Compound, Symmetry, Theory, Average Bader volume per Tb atom [Å^3], Average Bader volume per Pd atom [Å^3], Average Bader volume per Ga atom [Å^3]
TbPdGa, "Pnma, No. 62", r2SCAN meta-GGA, 17.3, 23.4, 18.1